Computed values

According to r2SCAN+rVV10, substitutional Gd on the Hf site at the 90° head-to-tail (011) domain wall of orthorhombic Pca2_1 Hf0.5Zr0.5O2 (a twin that exchanges b and c, by the operation (a,c,b), cations ordered in planes that alternate along a, charge -1, defect at (0, 0, 0) of the non-polar parent's cell, one defect per 75 Å² of wall) (remark: not checked against measurements; the periodic cell distorts the wall's potential step; uncorrected for its images' field, which can attract the wall) has a magnitude of the defect energy difference between the two domains of 0.000 eV.